Computed values

Formula & Theory & Remark & Result \\
\hline
MgSe/InP heterostructure, (110) orientation, at the in-plane lattice constant of InP & HSE06 with spin–orbit coupling & - & E_v(MgSe) - E_v(InP) -1.38 eV; theoretical band gap E_g of MgSe 3.53 eV; theoretical band gap E_g of InP 1.38 eV \\
InGaN (In content 18.75%)/AlN heterostructure, (0001) orientation, at the in-plane lattice constant of Al₀.₁₈₇₅Ga₀.₈₁₂₅N & HSE06 with spin–orbit coupling & this method failed a lab check: barrier for holes & E_v(In₀.₁₈₇₅Ga₀.₈₁₂₅N) - E_v(AlN) 0.859 eV \\
AgNbO₃/CaSn₀.₅Ge₀.₅O₃ heterostructure, (001) orientation, at the in-plane lattice constant of SrTiO₃ & a dielectric-dependent hybrid with spin–orbit coupling & - & E_v(AgNbO₃) - E_v(CaSn₀.₅Ge₀.₅O₃) 1.43 eV; theoretical band gap E_g of AgNbO₃ 2.18 eV; theoretical band gap E_g of CaSn₀.₅Ge₀.₅O₃ 4.64 eV \\
Ge/In0.125Ga0.875As on GaAs(110) & HSE06 with spin–orbit coupling & - & E_v(Ge) - E_v(In₀.₁₂₅Ga₀.₈₇₅As) 0.499 eV; theoretical band gap E_g of Ge 0.711 eV; theoretical band gap E_g of In₀.₁₂₅Ga₀.₈₇₅As 1.11 eV \\